Computed values

formula & space group & theory & remark & Wulff area fraction of the main facet family [%] \\
\hline
MoWZr & Imma & r2SCAN & 65% if the elements aren't told apart & 24.4 \\